[PBEsol] TaW6Co intermetallic (#123): transverse speed of sound in a polycrystal = 2.520 km/s, elastic Debye temperature = 338.3 K
[PET-OMat-S (machine-learned potential)] YZn2AlGa intermetallic (#17): transverse speed of sound in a polycrystal = 2.697 km/s, elastic Debye temperature = 338.0 K